DFT results

compound  system  theory  remark  result
amorphous In-Ga-O with In:Ga = 1:1  In atom (bonded to 4 O; to 5 O without the defect; 2.44 Å from the defect) at an O vacancy (charge 0; the missing O was bonded to 3 In and 1 Ga; nearest metals In at 1.6 Å, In at 2.0 Å, Ga at 2.4 Å, In at 2.4 Å and In at 3.7 Å)  HSE06 on r²SCAN geometries  such values missed their lab check, which had only other elements; a learned potential made the glass  quadrupole coupling C_Q of ¹¹⁵In 194 MHz
a-In–Ga–Zn–O with cation ratio In:Ga:Zn = 2:1:2  In atom (bonded to 4 O at 2.00 to 2.10 Å) (the lower in coupling of 2 such), quenched sample no. 6, free of defects  LAK on r²SCAN geometries  such values missed their lab check, which had only other elements; a learned potential made the glass  quadrupole coupling C_Q of ¹¹⁵In -241 MHz
amorphous In-Zn-O with In:Zn = 1:1  In atom (bonded to 6 O; 3.84 Å from the defect) at interstitial H (charge -1; as H on metal; nearest metals Zn at 1.6 Å, In at 1.9 Å, Zn at 2.2 Å, In at 3.2 Å and In at 3.2 Å)  HSE06 on r²SCAN geometries  such values missed their lab check, which had only other elements; a learned potential made the glass; usually not the lowest form at this charge  quadrupole coupling C_Q of ¹¹⁵In 84 MHz
amorphous In-Zn-O with In:Zn = 2:1  In atom (bonded to 5 O; 3.20 Å from the defect) at an O vacancy (charge +2; the missing O was bonded to 3 In; nearest metals In at 1.9 Å, In at 2.2 Å, In at 2.5 Å, In at 3.0 Å and In at 3.2 Å)  r²SCAN  such values missed their lab check, which had only other elements; a learned potential made the glass  quadrupole coupling C_Q of ¹¹⁵In 341 MHz; field-gradient asymmetry η 0.27
amorphous In-Ga-Zn oxide (In:Ga:Zn = 3:2:1)  In atom (bonded to 6 O at 2.07 to 2.33 Å), defect-free, quenched sample 6  LAK on r²SCAN geometries  such values missed their lab check, which had only other elements; a learned potential made the glass  quadrupole coupling C_Q of ¹¹⁵In 175 MHz
amorphous In-Zn oxide (In:Zn = 1:3)  In atom (bonded to 6 O; 3.52 Å from the defect) at interstitial H (charge -1; as H on metal; nearest metals Zn at 1.6 Å, In at 1.9 Å, Zn at 2.7 Å, Zn at 3.0 Å and Zn at 3.1 Å)  r²SCAN  such values missed their lab check, which had only other elements; a learned potential made the glass; usually not the lowest form at this charge; the sign means little, as η is near 1  quadrupole coupling C_Q of ¹¹⁵In -338 MHz; field-gradient asymmetry η 0.96
amorphous In2O3  In atom (with a share of the trapped electrons; neighbours O at 2.14, 2.20, 2.20, 2.28 and 2.30 Å; nearest metal In at 3.14 Å; 2.22 Å from the defect) at an O vacancy (charge 0; the missing O was bonded to 4 In; nearest metals In at 2.0 Å, In at 2.2 Å, In at 2.5 Å, In at 2.5 Å and In at 3.4 Å)  LAK on r²SCAN geometries  such values missed their lab check, which had only other elements; a learned potential made the glass; it may ionize in a larger cell; the sign means little, as η is near 1  quadrupole coupling C_Q of ¹¹⁵In 141 MHz; field-gradient asymmetry η 0.88
amorphous In-Ga oxide (In:Ga = 3:1)  In atom (bonded to 5 O at 2.04 to 2.21 Å), defect-free, quenched sample 8  r²SCAN with semicore states  such values missed their lab check, which had only other elements; a learned potential made the glass; the sign means little, as η is near 1  quadrupole coupling C_Q of ¹¹⁵In 198 MHz
a-In–Ga–Zn–O with cation ratio In:Ga:Zn = 3:1:1  In atom (bonded to 6 O; 2.81 Å from the defect) at interstitial H (charge -1; as a hydroxyl; nearest metals In at 2.3 Å, Zn at 2.3 Å, Zn at 2.6 Å, In at 2.7 Å and In at 2.8 Å)  r²SCAN  such values missed their lab check, which had only other elements; a learned potential made the glass; it may ionize in a larger cell; metals trap two of the electrons, and in HSE06 such forms are almost never as stable as charge +1  quadrupole coupling C_Q of ¹¹⁵In 166 MHz; field-gradient asymmetry η 0.82
low-density a-InGaZnO4 (ρ = 5.53 g/cm³)  In atom (bonded to 5 O; 3.73 Å from the defect) at an O vacancy holding one H (charge -1; as H on metal; the missing O was bonded to 3 In and 1 Zn; nearest metals Zn at 2.1 Å, In at 2.3 Å, In at 2.5 Å, In at 2.5 Å and In at 2.8 Å)  LAK on r²SCAN geometries  such values missed their lab check, which had only other elements; a learned potential made the glass; it may ionize in a larger cell; metals trap two of the electrons, and in HSE06 such forms are almost never as stable as charge +1  quadrupole coupling C_Q of ¹¹⁵In 113 MHz
amorphous In-Zn-O with In:Zn = 5:1  In atom (bonded to 6 O at 2.08 to 2.40 Å), quenched sample no. 3, free of defects  LAK on r²SCAN geometries  such values missed their lab check, which had only other elements; a learned potential made the glass  quadrupole coupling C_Q of ¹¹⁵In -267 MHz
amorphous In-Zn-O with In:Zn = 1:2  In atom (bonded to 6 O; 3.99 Å from the defect) at an O vacancy holding one H (charge +1; as H on metal; the missing O was bonded to 4 Zn; nearest metals Zn at 1.8 Å, Zn at 1.8 Å, Zn at 2.0 Å, Zn at 2.4 Å and Zn at 3.1 Å)  r²SCAN  such values missed their lab check, which had only other elements; a learned potential made the glass  quadrupole coupling C_Q of ¹¹⁵In 173 MHz; field-gradient asymmetry η 0.60
a-In–Ga–Zn–O with cation ratio In:Ga:Zn = 2:1:1  In atom (bonded to 6 O; 3.99 Å from the defect) at an O vacancy holding one H (charge -1; as H on metal; the missing O was bonded to 2 In and 1 Ga; nearest metals In at 2.0 Å, In at 2.1 Å, Ga at 2.1 Å, Zn at 2.7 Å and Zn at 3.2 Å)  LAK on r²SCAN geometries  such values missed their lab check, which had only other elements; a learned potential made the glass; it may ionize in a larger cell; metals trap two of the electrons, and in HSE06 such forms are almost never as stable as charge +1  quadrupole coupling C_Q of ¹¹⁵In -150 MHz
a-In–Ga–Zn–O with cation ratio In:Ga:Zn = 4:1:1  In atom (bonded to 6 O; 2.35 Å from the defect) at interstitial H (charge +1; as a hydroxyl; nearest metals In at 2.4 Å, In at 2.6 Å, In at 2.7 Å, Ga at 2.8 Å and Ga at 2.8 Å)  LAK on r²SCAN geometries  such values missed their lab check, which had only other elements; a learned potential made the glass; includes a lasting rearrangement of the glass  quadrupole coupling C_Q of ¹¹⁵In -202 MHz
a-In–Ga–Zn–O with cation ratio In:Ga:Zn = 2:1:3  In atom (with a share of the trapped electrons; neighbours O at 2.15, 2.19, 2.24 and 2.24 Å; nearest metal Ga at 2.66 Å; 4.97 Å from the defect) at interstitial H (charge -1; as a hydroxyl; nearest metals Zn at 2.4 Å, Ga at 2.4 Å, In at 2.6 Å, In at 2.8 Å and Zn at 3.0 Å)  r²SCAN  such values missed their lab check, which had only other elements; a learned potential made the glass; metals trap two of the electrons, and in HSE06 such forms are almost never as stable as charge +1; the sign means little, as η is near 1  quadrupole coupling C_Q of ¹¹⁵In 237 MHz; field-gradient asymmetry η 0.94
a-In–Ga–Zn–O with cation ratio In:Ga:Zn = 4:2:3  In atom (bonded to 5 O; 3.89 Å from the defect) at an O vacancy holding two H (charge 0; as two H on metals; the missing O was bonded to 1 In, 1 Ga and 2 Zn; nearest metals Ga at 1.6 Å, Zn at 1.9 Å, In at 2.5 Å, Zn at 2.7 Å and Zn at 3.4 Å)  HSE06 on r²SCAN geometries  such values missed their lab check, which had only other elements; a learned potential made the glass  quadrupole coupling C_Q of ¹¹⁵In 249 MHz
amorphous In-Ga-O with In:Ga = 1:2  In atom (bonded to 6 O; 2.66 Å from the defect) at interstitial H (charge -1; as a hydroxyl; nearest metals Ga at 2.5 Å, In at 2.7 Å, Ga at 3.1 Å, In at 3.2 Å and Ga at 3.2 Å)  r²SCAN  such values missed their lab check, which had only other elements; a learned potential made the glass; the structure isn't a minimum in HSE06; metals trap two of the electrons, and in HSE06 such forms are almost never as stable as charge +1; includes a lasting rearrangement of the glass  quadrupole coupling C_Q of ¹¹⁵In -194 MHz; field-gradient asymmetry η 0.84
a-In–Ga–Zn–O with cation ratio In:Ga:Zn = 1:1:4  In atom (bonded to 5 O; 3.03 Å from the defect) at an O vacancy holding one H (charge +1; as H on metal; the missing O was bonded to 1 In and 2 Zn; nearest metals Zn at 1.7 Å, Zn at 1.7 Å, Zn at 2.8 Å, In at 3.0 Å and In at 3.3 Å)  LAK on r²SCAN geometries  such values missed their lab check, which had only other elements; a learned potential made the glass; includes a lasting rearrangement of the glass  quadrupole coupling C_Q of ¹¹⁵In 227 MHz
amorphous In-Ga oxide (In:Ga = 1:5)  In atom (bonded to 5 O at 2.07 to 2.30 Å), defect-free, quenched sample 3  LAK on r²SCAN geometries  such values missed their lab check, which had only other elements; a learned potential made the glass  quadrupole coupling C_Q of ¹¹⁵In 88 MHz
a-In–Ga–Zn–O with cation ratio In:Ga:Zn = 10:1:1  In atom (bonded to 5 O; to 6 O without the defect; 2.37 Å from the defect) at an O vacancy (charge +2; the missing O was bonded to 4 In; nearest metals In at 2.2 Å, In at 2.4 Å, In at 2.7 Å, In at 2.8 Å and In at 3.5 Å)  HSE06 on r²SCAN geometries  such values missed their lab check, which had only other elements; a learned potential made the glass; the sign means little, as η is near 1  quadrupole coupling C_Q of ¹¹⁵In 174 MHz
amorphous In-Ga oxide (In:Ga = 2:1)  In atom (bonded to 5 O; 3.70 Å from the defect) at interstitial H (charge -1; as a hydroxyl; nearest metals Ga at 2.5 Å, In at 2.6 Å, In at 2.7 Å, Ga at 2.8 Å and In at 3.5 Å)  HSE06 on r²SCAN geometries  such values missed their lab check, which had only other elements; a learned potential made the glass; it may ionize in a larger cell; metals trap two of the electrons, and in HSE06 such forms are almost never as stable as charge +1  quadrupole coupling C_Q of ¹¹⁵In -384 MHz
a-In–Ga–Zn–O with cation ratio In:Ga:Zn = 5:1:6  In atom (bonded to 6 O; to 5 O without the defect; 3.57 Å from the defect) at an O vacancy with one H 2.7 Å away (charge -1; as H on metal; the missing O was bonded to 1 In, 1 Ga and 1 Zn; the metals nearest to the vacant site are Ga at 1.6 Å, Zn at 1.7 Å, In at 2.3 Å, Zn at 3.2 Å and Zn at 3.7 Å)  LAK on r²SCAN geometries  such values missed their lab check, which had only other elements; a learned potential made the glass; it may ionize in a larger cell; metals trap two of the electrons, and in HSE06 such forms are almost never as stable as charge +1  quadrupole coupling C_Q of ¹¹⁵In 327 MHz
a-In–Ga–Zn–O with cation ratio In:Ga:Zn = 2:3:1  In atom (bonded to 5 O and 1 H; to 5 O without the defect; 1.95 Å from the defect) at interstitial H (charge -1; as H on metal; nearest metals Ga at 1.9 Å, In at 1.9 Å, Ga at 3.0 Å, Ga at 3.2 Å and Ga at 3.3 Å)  LAK on r²SCAN geometries  such values missed their lab check, which had only other elements; a learned potential made the glass; usually not the lowest form at this charge  quadrupole coupling C_Q of ¹¹⁵In 211 MHz